DFT results

Q: What does r²SCAN on HSE06 geometries give for C on O's site next to Si on Hf's site in monoclinic HfO2 [P21/c] (charge -1, spin 1/2, on the O site with 4 Hf at a mean 2.20 Å, about C1 symmetry, nucleus: O with 1 Si at 1.66 Å and 2 Hf at 2.06 to 2.14 Å, 2.74 Å from the atom with the most spin) (remark: this charge is never the stable one; in a test radical the isotropic part was over 25% off the all-electron value)?
A: The isotropic ¹⁷O hyperfine constant A_iso is -6.82 MHz and the ¹⁷O dipolar hyperfine coupling T (A∥ = a_iso + 2T) is -2.50 MHz.